First-principles data

We ran r²SCAN+rVV10 on Mg2PoSe in I-42d and found that its hole mass (in the ab plane) is 2.8 m_e and its hole mass (along c) is 1.1 m_e.